First-principles data

a-Si3N4, Os substituting for Si by HSE06 (remark: this method failed its lab check in oxides; a learned potential made the glass) → standard deviation over sites of the transition level above valence band (+1/0) 0.35 eV, standard deviation over sites of the transition level above valence band (0/-1) 0.62 eV, standard deviation over sites of the transition level above valence band (-1/-2) 0.50 eV, standard deviation over sites of the transition level above valence band (0/-2) 0.50 eV